Calculated properties

Q: What does r²SCAN give for hexagonal SmPd2Pt3 in No. 191?
A: The volume is 18.1 Å³/atom.

Q: What does HSE give for La7Ta3W4O30 in P-1?
A: The calculated band gap is 5.01 eV.

Task: estimate the isotropic Eliashberg theory in r²SCAN result for TiCr2 in Fd-3m.
Answer: superconducting temperature by isotropic Eliashberg theory 0.0 K

Q: What does GGA-PBEsol give for Sr2SnBi2 in Immm?
A: The bulk modulus is 39 GPa.

Task: estimate the Boltzmann equation in r²SCAN result for triclinic CaSi2O5.
Answer: share of the lattice thermal conductivity that is tunnelling between modes at 300 K by the Boltzmann equation in r2SCAN 10.90 %, ratio of the best direction's lattice thermal conductivity to the worst's at 300 K by the Boltzmann equation in r2SCAN 2.10, lattice thermal conductivity in its worst direction at 300 K by the Boltzmann equation in r2SCAN 4.20 W/(m K), mean width of the phonons, as a share of their frequency, at 300 K by the Boltzmann equation in r2SCAN 1.31 % and mean lattice thermal conductivity in r2SCAN at 300 K 6.72 W/(m K)

Q: What does r²SCAN+rVV10 give for the (111) surface of Bi3SbTe2 in C2/c?
A: The surface energy is 0.39 J/m2.

Q: What does HSE give for three-layer Aurivillius La2Bi2Ti3O12?
A: The net magnetic moment is 0.00 μB/atom.

Q: What does r²SCAN give for orthorhombic Y3Ir in No. 62?
A: The formation energy is -0.60 eV/atom.